Calculated properties

When a surface W atom (bonded to 10 W, and to C of the adsorbate; level with the adsorbate-free surface's top heavy atom; one of 2 alike) beside reacted AlMe3 (split into CH3Al (on W) and 2 × CH3 (on W)) on clean W(110) (coverage 0.88 per nm²) is calculated with r2SCAN ΔSCF on r2SCAN+rVV10 geometries (remark: its lab check passed, but had no case like this; other products may be lower), the EB(W 4f7/2) (EF = 0, calibrated to one experimental line) is 31.21 eV, the W 4f7/2 binding energy shift relative to the substrate peak is -0.18 eV, the W 4f7/2 core-level shift excluding final-state screening, relative to the same line of the substrate is -0.08 eV and the W 4f7/2 final-state shift vs. the substrate line is -0.10 eV.